DFT results

Sr<sub>2</sub>CuO<sub>4</sub> (I4/mmm) | AM05 | mean atomic volume: 13.0 Å³/atom